Simulation summary

[r²SCAN] KZnSb in P63/mmc (remark: doubtful): κ_lat ⊥ c at 300 K = 4.680 W/mK
[r²SCAN] tetragonal Ag2 Mg1 S4 Sn1 in I-42m (remark: doubtful): κ_lat ⊥ c at 300 K = 1.225 W/mK, isotropic average of the lattice thermal conductivity tensor at 300 K in the absence of isotopic disorder = 1.092 W/mK
[PBEsol] chalcopyrite-type CuPN2 (remark: doubtful): κ_lat ⊥ c at 300 K = 12.39 W/mK
[PBEsol] tetragonal Hf1 N2 O1 Zr1 in I4mm (remark: doubtful): κ_lat ⊥ c at 300 K = 26.46 W/mK, c-axis lattice thermal conductivity at 300 K = 12.23 W/mK
[PBEsol] rhombohedral lanthanum aluminate, (10-10)-plane biaxial strain: +0.8% (remark: doubtful: a label or description may not fit the structure that was computed): κ_lat ⊥ c at 300 K = 8.329 W/mK, c-axis lattice thermal conductivity at 300 K = 7.925 W/mK; vs expt.: unstrained LaAlO3 (R-3c): thermal conductivity 0.32 W/(cm K) (single crystal, substrate at superconducting YBCO bolometer operating temperature)
[rev-vdW-DF2] trigonal selenium in P3_121 (remark: doubtful: two programs disagree under rev-vdW-DF2): κ_lat ⊥ c at 300 K = 1.624 W/mK; vs expt.: thermal conductivity 0.0137 W/(cm K), or 1.37 W/(m K) (in the basal plane, 273.2 K)